a-SiO2 with an OH site density of 4.1 sites/nm², reaction O-[C3H9Si]* + Ru(EtCp)2 → O-Ru(EtCp)* + [C3H9Si]EtCp (Ru(EtCp)2 = bis(ethylcyclopentadienyl)ruthenium) at a full inhibitor layer of (dimethylamino)trimethylsilane (bound by SiMe3(NMe2) + H* → SiC3H9* + C2H7N; 2.8 per nm²), less one molecule per cell,, 1.45 nm² supercell, gas pressure 10 Pa by transition-state theory on ωB97M-V//r²SCAN+rVV10 (remark: not checked against measurements; a higher saddle may lie on the way; from a constrained structure, not a true saddle; one patch of a glass that a learned potential made; the separated products may be too high; the slab has a lower form; with estimated vibrations) => log10 of net reaction events per site per second at 150 °C, disregarding competing reactions -41.8, log10 of net reaction events per site per second at 250 °C, disregarding competing reactions -34.2, log10 of net reaction events per site per second at 350 °C, disregarding competing reactions -29.2